Calculated properties

Formula	Symmetry	System	Functional	Result
Fe2TlS2	Cmcm	(011)-oriented surface, outermost layer S, subsurface S and Tl2Fe4	r2SCAN meta-GGA	outward displacement of the outermost S atoms relative to the slab centre 0.30 Å
rock salt LaS	Fm-3m	(110)-oriented surface, outermost layer a half-occupied layer of LaS, subsurface LaS	r2SCAN+rVV10	outward displacement of the outermost La atoms relative to the slab centre -0.28 Å; outward displacement of the outermost S atoms relative to the slab centre 0.04 Å
Be2Ge2AsP3	C2	(001)-oriented surface, outermost layer a half-occupied layer of As, subsurface Be	r2SCAN meta-GGA	outward displacement of the outermost As atoms relative to the slab centre -0.10 Å
U2KSe6	Immm	(013)-oriented surface, outermost layer Se, subsurface Se and Se	r2SCAN+rVV10	outward displacement of the outermost Se atoms relative to the slab centre -0.10 Å
Ca4SiN4	P21/c	(100)-oriented surface, outermost layer Ca, subsurface N	r2SCAN meta-GGA	outward displacement of the outermost Ca atoms relative to the slab centre 0.01 Å
Al3Ti	I4/mmm	(118)-oriented surface, outermost layer Al3Ti, subsurface Al3Ti	r2SCAN meta-GGA	outward displacement of the outermost Ti atoms relative to the slab centre -0.09 Å
Ge8Te7Se	R3m	(11-20) surface, ending in half a plane of Ge2Te4 over Ge	r2SCAN+rVV10	outward displacement of the outermost Ge atoms relative to the slab centre -0.29 Å; outward displacement of the outermost Te atoms relative to the slab centre 0.00 Å
YbHCl	P4/nmm	(103)-oriented surface, outermost layer YbCl, subsurface H	r2SCAN meta-GGA	outward displacement of the outermost Cl atoms relative to the slab centre 0.07 Å; outward displacement of the outermost Yb atoms relative to the slab centre -0.40 Å
Ga2Fe2S5	P63/mmc	(0001)-oriented surface, outermost layer S, subsurface Ga	r2SCAN+rVV10	outward displacement of the outermost S atoms relative to the slab centre 0.02 Å
Sn3CuCa	Cmmm	(131)-oriented surface, outermost layer CuSn3, subsurface 2 Ca	r2SCAN meta-GGA	outward displacement of the outermost Cu atoms relative to the slab centre -0.53 Å
half-Heusler PtGdSb	-	(100)-oriented surface, outermost layer a half-occupied layer of Pt, subsurface GdSb	r2SCAN meta-GGA	outward displacement of the outermost Pt atoms relative to the slab centre -0.61 Å
HoMo6Se8	R-3	(10-11) surface, ending in half a plane of Ho over Se	r2SCAN meta-GGA	outward displacement of the outermost Ho atoms relative to the slab centre -1.83 Å
Hf13S24	P-1	(001)-oriented surface, outermost layer S (out of 4 S), subsurface a half-occupied layer of Hf, 3 S (out of 4 S), 2 Hf, 4 S, 2 Hf, 4 S and 3 Hf	r2SCAN meta-GGA	outward displacement of the outermost S atoms relative to the slab centre -0.06 Å
β-MoGe2	-	(101)-oriented surface, outermost layer Ge, subsurface Mo	r2SCAN meta-GGA	outward displacement of the outermost Ge atoms relative to the slab centre -0.08 Å
Cu3Mo2O9	P-1	(010) surface, ending in O over O and Mo	r2SCAN meta-GGA	outward displacement of the outermost O atoms relative to the slab centre -0.04 Å
orthorhombic perovskite NiNaF3	-	(100)-oriented surface, outermost layer 2 F, subsurface Na	r2SCAN+U	outward displacement of the outermost F atoms relative to the slab centre -0.18 Å
Gd2CBr	P63/mmc	(0001)-oriented surface, outermost layer a half-occupied layer of Br, subsurface Gd	r2SCAN meta-GGA	outward displacement of the outermost Br atoms relative to the slab centre -0.17 Å
TiSe	Pnma	(101)-oriented surface, outermost layer Se, subsurface Ti2Se	r2SCAN meta-GGA	outward displacement of the outermost Se atoms relative to the slab centre -0.01 Å
L21 AlTiCo2	-	(110)-oriented surface, outermost layer AlTiCo2, subsurface AlTiCo2	r2SCAN meta-GGA	outward displacement of the outermost Co atoms relative to the slab centre -0.09 Å; outward displacement of the outermost Ti atoms relative to the slab centre -0.03 Å; outward displacement of the outermost Al atoms relative to the slab centre 0.04 Å
CuCoP2O8	P21/m	(010)-oriented surface, outermost layer O, subsurface O and CuCoP2O4	r2SCAN meta-GGA	outward displacement of the outermost O atoms relative to the slab centre -0.36 Å
C6H8CdI2N4	C2/c	(001)-oriented surface, outermost layer H, subsurface CH	r2SCAN+rVV10	outward displacement of the outermost H atoms relative to the slab centre -0.11 Å
Mn2Ga2S5	P-3m1	(0001) surface, ending in S over Ga	r2SCAN+rVV10	outward displacement of the outermost S atoms relative to the slab centre 0.01 Å
CuCsS4	P212121	(010)-oriented surface, outermost layer S, subsurface CuS	r2SCAN+rVV10	outward displacement of the outermost S atoms relative to the slab centre -0.12 Å
CaSr2Ba	Fm-3m	(100)-oriented surface, outermost layer a half-occupied layer of Sr, subsurface BaCa	r2SCAN meta-GGA	outward displacement of the outermost Sr atoms relative to the slab centre -0.05 Å